RPBE predicts that a single Mo adatom at an A step (with a square microfacet) of Al(111) (remark: the adatom is metastable, as it's lower once it enters or rearranges the surface) has an energy at the lower step edge relative to the terrace of -1.461 eV.